DFT results

titanium tantalum antimonide TiTa2Sb (P4_2/mmc), on the lattice of TiV2Sb | PBEsol | phonon-induced electrical resistivity parallel to the basal plane at 300 K: 64.86 μΩ cm | c-axis ρe-ph at 300 K: 47.32 μΩ cm | e-ph coupling constant: 0.762 | electronic MFP λe (T = 300 K): 2.079 nm
tin scandium selenide SnSc2Se4 (R-3m) | HSE12 | theoretical lowest direct bandgap: 1.776 eV
ScPO4 (P2_1/c) | WC | hole eff. mass (directional harmonic avg.): 1.145 m0
SiGe4C (P3m1) | HSEsol (remark: without LO-TO splitting) | highest-frequency Γ mode without LO–TO splitting: 671 cm^-1
ZrSiSb2 (Amm2) | LDA (remark: doubtful) | DOS near EF (about ±0.2 eV): 0.128 states/eV per atom
potassium aluminum oxide KAlO2 (Pna2_1) | r²SCAN (remark: without LO-TO splitting) | highest-frequency Γ mode without LO–TO splitting: 915 cm^-1
barium gold phosphide BaAuP (P6_3/mmc) | r²SCAN | DOS near EF (about ±0.2 eV): 0.077 states/eV per atom
beryllium zinc sulfide BeZnS2 (Pmn2_1) | PBEsol | lowest optical phonon frequency at Γ (imaginary shown as negative): 83.66 cm^-1 | mean electronic dielectric constant ε∞: 5.751 | orientation-averaged phonon thermal conductivity at 300 K: 20.78 W/mK | isotopically pure lattice thermal conductivity κ_pure at 300 K, averaged over x, y and z: 21.88 W/mK | direction-averaged n(0): 2.398